Calculated properties

When alpha-cobalt orthosilicate is calculated with r2SCAN, the ΔEf is -1.9 eV per atom. When Co2SiO4 (Pnma) is measured, the formation enthalpy is -1411 kJ/mol, or -2.089 eV/atom (orthorhombic).

When AgMg2InTe4 [Pmn21] (temperature: 300) is calculated with r2SCAN+rVV10, the lattice thermal conductivity κL in the c direction at 300 K from the phonon BTE with the r2SCAN functional is 2.21 W m⁻¹ K⁻¹.

When MgHg3S4 [P-43m] (temperature: 300) is calculated with HSE06, the lattice thermal conductivity along the c axis at 300 K (BTE, HSE06) is 1.25 W m⁻¹ K⁻¹.

When the (121) facet of Er2GeSi2 [#71] is calculated with r2SCAN, the workfunction is 3.5 eV.

We ran PBEsol on the (310) facet of ordered Hf0.8Zr0.2N [#87] and found that its workfunction is 2.3 eV.

We ran r2SCAN+rVV10 on ordered CdSn0.5Si0.5As2 [#82] and found that its ΔEf is -0.2 eV per atom.

We ran r2SCAN+rVV10 on Tl2HgSnSe4 [#121] and found that its ΔEf is -0.4 eV per atom.

We ran HSE06 on ordered Ga0.5Al0.5Sb [#115] (window: 150 450) and found that its absolute Raman efficiency of the dominant line in the 150 to 450 cm⁻¹ window at the HSE06 level is 2702.3 10⁻⁹ per cm and steradian, its HSE06 Raman efficiency summed over all non-longitudinal modes between 150 and 450 cm⁻¹ is 6277.7 10⁻⁹ per cm and steradian, its integrated intensity of the strongest Raman peak between 150 and 450 cm⁻¹ relative to the whole spectrum (HSE06) is 39 % and its highest zone-centre vibrational wavenumber from HSE06, excluding the LO shift is 333 cm-1.